TiSi5O12 [I222, no. 23] / r²SCAN / formation energy -3.03 eV per atom
TiZrO4 [P6422, no. 181] / PBE / magnetic moment 0.00 μB per atom